Simulation summary

Q: What does r²SCAN give for Ca3Al2Si2 (No. 71)?
A: The theoretical density is 2.23 g/cm3, the E_compound − E_competing phases is 6 meV atom⁻¹, the E_coh is 3.75 eV atom⁻¹ and the total density of states (TDOS) at EF is 0.24 per eV per atom.

Q: What does r²SCAN+rVV10 give for Mg8Hg16CSe16S8 (No. 1) (ISPIN = 1)?
A: The theoretical density is 6.43 g/cm3 and the E_coh is 2.61 eV atom⁻¹.

Q: What does r²SCAN give for Li6Ba2Mg (No. 12)?
A: The theoretical density is 2.01 g/cm3, the E_compound − E_competing phases is 26 meV atom⁻¹, the E_coh is 1.69 eV atom⁻¹ and the total density of states (TDOS) at EF is 0.59 per eV per atom.

Q: What does r²SCAN+rVV10 give for RbCuThTe3 (No. 63)?
A: The theoretical density is 6.17 g/cm3, the E_compound − E_competing phases is -27 meV atom⁻¹ and the E_coh is 4.27 eV atom⁻¹.